{"compound": "L12 MnPt3", "space_group": "Pm-3m", "system": "(111) surface, 6.7 Å film", "method": "LDA", "net magnetic moment [μB/atom]": 1.05}
{"compound": "rock-salt NbC", "space_group": "Fm-3m", "system": "(001) surface, 11.2 Å film", "method": "PBEsol", "work function [eV]": 3.80, "measured": "NbC (Fm-3m): work function = 4.02 eV (298 K)"}
{"compound": "Hf2ZrTa3N6", "space_group": "P3m1", "system": "neutral Hf vacancy (site 2 of 2), 48-atom cell, from the pure elements", "method": "r2SCAN+D3(BJ)", "remark": "doubtful: it includes the strain energy of another functional's geometry", "formation energy [eV]": 1.49}
{"compound": "rutile VO2", "space_group": "P42/mnm", "system": "(001) surface, 5.6 Å film", "method": "r2SCAN", "work function [eV]": 5.12, "measured": "VO2 (P21/c): work function = 4.81 eV"}